At the rev-vdW-DF2 level, the reaction cyclo[CH(SiCl₂)CHCHCHCH]* → cyclo[CH(SiCl)CHCHCHCH]* + Cl* on Si-terminated CoSi₂(111) shows a d_TS(Si-Cl), breaking bond of 2.74 angstrom, a ν‡ (magnitude of the imaginary frequency, fixed slab) of 99 cm-1, a total net Bader charge of the adsorbed species in the TS geometry of -1.39 e and a zero-point energy correction to the forward activation energy of -0.03 eV.
At the rev-vdW-DF2 level, the reaction SiH3Cl* → SiH3* + Cl* on Si-terminated tetragonal MoSi2(112) precovered with 16.9 Si per nm² (1.24 nm² cell) (remark: the layer has a lower arrangement that the search missed; the surface itself rearranges; counts from the reactant's rearranged layer) shows a d_TS(Si-Cl), breaking bond of 2.30 angstrom, a ν‡ (magnitude of the imaginary frequency, fixed slab) of 111 cm-1, a total net Bader charge of the adsorbed species in the TS geometry of -0.26 e and a zero-point energy correction to the forward activation energy of -0.03 eV.